First-principles data

Task: estimate the PBE result for Cs2PbSnCl6 [P4/m] (uniaxial strain ε = -3% along [110]).
Answer: hole mass (harmonic mean over directions) 0.231 m_e, energy relative to the unstrained cell 3.445 meV/atom and uniaxial stress, positive in tension -1.010 GPa

Q: What does PBEsol give for Sc2AlInN4 [Pmm2] (-1.6% biaxial strain in the (001) plane)?
A: The hole mass (harmonic mean over directions) is 0.583 m_e, the energy relative to the unstrained cell is 8.492 meV/atom and the mean in-plane stress, positive in tension is -7.715 GPa.

Q: What does mBJ give for ordered Sc0.75In0.25N [Pm-3m] ((001) biaxial strain, ε_∥ = -2.4%, ε_⊥ = 0)?
A: The hole mass (harmonic mean over directions) is 0.577 m_e.

Task: estimate the PBE result for HfTi2Ni3Sn3 [Imm2] (uniaxial strain ε = +1.6% along [001]).
Answer: hole mass (harmonic mean over directions) 0.807 m_e, energy relative to the unstrained cell 2.515 meV/atom and uniaxial stress, positive in tension 2.846 GPa

Task: estimate the LDA result for ordered Na0.5Li0.5S [P63/mmc].
Answer: hole mass (harmonic mean over directions) 0.654 m_e, elastic constant C11 62.24 GPa, elastic constant C12 32.11 GPa, elastic constant C13 18.78 GPa and elastic constant C33 71.12 GPa

Q: What does PBE+D3(BJ) give for B4Sb2AsP [P-42m]?
A: The hole mass (harmonic mean over directions) is 0.266 m_e.

Q: What does PBE give for TaVO5 [Pm] (1.5 GPa)?
A: The hole mass (harmonic mean over directions) is 1.956 m_e.

Task: estimate the PBEsol result for ordered Ge0.5Si0.5O2 [Cmmm] ((001) in-plane biaxial strain of +2%).
Answer: hole mass (harmonic mean over directions) 1.324 m_e, energy relative to the unstrained cell 8.307 meV/atom and mean in-plane stress, positive in tension 7.783 GPa

Task: estimate the PBEsol result for ordered Sn0.25Ge0.5Si0.25O2 [C2/m] ((001) in-plane biaxial strain of -1%).
Answer: hole mass (harmonic mean over directions) 1.381 m_e, energy relative to the unstrained cell 2.503 meV/atom and mean in-plane stress, positive in tension -3.890 GPa

Task: estimate the r²SCAN+rVV10 result for TiSiO4 (titanium orthosilicate) [Cmmm].
Answer: hole mass (harmonic mean over directions) 1.750 m_e

Q: What does PBE give for Pb3CdS4 [R-3m] ((0001) in-plane biaxial strain of +1%)?
A: The hole mass (harmonic mean over directions) is 0.329 m_e, the energy relative to the unstrained cell is 1.238 meV/atom and the mean in-plane stress, positive in tension is 0.839 GPa.

Task: estimate the GFN1-xTB (tight binding) result for ZrSi5N8 [Pm].
Answer: hole mass (harmonic mean over directions) 2.106 m_e